With PET-OMat-S (machine-learned potential), we obtain for NiCu3Ag (#8) a vt (polycrystal) of 2.123 km/s and an elastic Debye temperature θD of 304.9 K. Calculations on MgZnHg4Se4Te2 (#8) with PBEsol yield a vt (polycrystal) of 1.463 km/s and an elastic Debye temperature θD of 159.5 K. With PBEsol, we obtain for LuAl2GaN4 (Pmm2) a vt (polycrystal) of 3.411 km/s and an elastic Debye temperature θD of 496.3 K. With PBEsol, we obtain for BeHgS2 (#160) a vt (polycrystal) of 2.206 km/s and an elastic Debye temperature θD of 274.3 K. Calculations on Cu2PbGe3As6 (#1) with MACE-MPA-0 (machine-learned potential) yield a vt (polycrystal) of 1.692 km/s and an elastic Debye temperature θD of 196.9 K. Calculations on Mg2ZnSSeTe (#5) with MACE-MPA-0 (machine-learned potential) yield a vt (polycrystal) of 2.255 km/s and an elastic Debye temperature θD of 251.2 K. Calculations on ZnAlGaSe4 (#82) with LDA yield a vt (polycrystal) of 2.370 km/s and an elastic Debye temperature θD of 276.7 K. Calculations on SiGeSe4O12 (P-1) with PBEsol yield a vt (polycrystal) of 2.675 km/s and an elastic Debye temperature θD of 370.1 K. With PBEsol, we obtain for CaZn2Ga2N4 (Cm) a vt (polycrystal) of 3.094 km/s and an elastic Debye temperature θD of 449.6 K. With PBEsol, we obtain for CsRbK4Te2H2 (I4/mmm) a vt (polycrystal) of 1.838 km/s and an elastic Debye temperature θD of 190.0 K. With PET-OMat-S (machine-learned potential), we obtain for TaNb3V6Al2 (#160) a vt (polycrystal) of 2.864 km/s and an elastic Debye temperature θD of 385.1 K. With PBEsol, we obtain for PbB2ZrS3O3 (#1) a vt (polycrystal) of 2.313 km/s and an elastic Debye temperature θD of 298.5 K. With PBEsol, we obtain for LaSeO3F (#2) a vt (polycrystal) of 1.873 km/s and an elastic Debye temperature θD of 233.9 K. With PET-MAD-S 1.6 (machine-learned potential), we obtain for K2Al2Se3S (#1) a vt (polycrystal) of 1.652 km/s and an elastic Debye temperature θD of 170.7 K. Calculations on Zn2PdPt3Si4 (#5) with PET-OMat-S (machine-learned potential) yield a vt (polycrystal) of 2.354 km/s and an elastic Debye temperature θD of 309.4 K. Calculations on TiFe2Co2Au (#44) with EAM (force field) yield a vt (polycrystal) of 2.652 km/s and an elastic Debye temperature θD of 374.6 K. With PET-OMat-S (machine-learned potential), we obtain for Co4Pt2Ni2AlSi3 (#42) a vt (polycrystal) of 2.476 km/s and an elastic Debye temperature θD of 348.9 K. Calculations on BaCa5Si2O2 (#44) with r2SCAN yield a vt (polycrystal) of 3.269 km/s and an elastic Debye temperature θD of 382.0 K. With PBEsol, we obtain for YCoF6 (R-3) a vt (polycrystal) of 2.200 km/s and an elastic Debye temperature θD of 276.9 K. Calculations on Zn2HfO4 (#12) with PBEsol yield a vt (polycrystal) of 2.522 km/s and an elastic Debye temperature θD of 360.5 K. Calculations on Ba2Ca2Zn2Bi3As (#8) with MACE-MPA-0+D3(BJ) (machine-learned potential) yield a vt (polycrystal) of 1.635 km/s and an elastic Debye temperature θD of 173.8 K. Calculations on La3YGePTe2 (#6) with PET-OMat-S (machine-learned potential) yield a vt (polycrystal) of 2.378 km/s and an elastic Debye temperature θD of 252.0 K. Calculations on Ba3SSe2 (#15) with PBEsol yield a vt (polycrystal) of 2.200 km/s and an elastic Debye temperature θD of 224.8 K. With SevenNet-0 (machine-learned potential), we obtain for Pd5PtSn2 (#139) a vt (polycrystal) of 1.730 km/s and an elastic Debye temperature θD of 228.3 K. Calculations on Zn4InHg3Al4 (#107) with PET-OMAD-S (machine-learned potential) yield a vt (polycrystal) of 1.311 km/s and an elastic Debye temperature θD of 167.1 K. With PET-OMat-S (machine-learned potential), we obtain for Sn4AsI2Br3 (#12) a vt (polycrystal) of 1.348 km/s and an elastic Debye temperature θD of 134.4 K. Calculations on Zr4Si4Se3S (I4mm) with PBEsol yield a vt (polycrystal) of 3.572 km/s and an elastic Debye temperature θD of 451.7 K. With PBEsol, we obtain for Sc2GaAlN4 (#12) a vt (polycrystal) of 5.151 km/s and an elastic Debye temperature θD of 790.4 K. With PBEsol, we obtain for CsZnAgSe2 (Cmme) a vt (polycrystal) of 1.289 km/s and an elastic Debye temperature θD of 141.1 K. Calculations on Rh2InSn3 (Fmm2) with r2SCAN yield a vt (polycrystal) of 2.371 km/s and an elastic Debye temperature θD of 292.3 K. Calculations on Ba2SnO4 (Pbam) with HSE12 yield a vt (polycrystal) of 2.493 km/s and an elastic Debye temperature θD of 325.9 K. Calculations on Ru2RhAg (#47) with PBEsol yield a vt (polycrystal) of 3.136 km/s and an elastic Debye temperature θD of 429.7 K.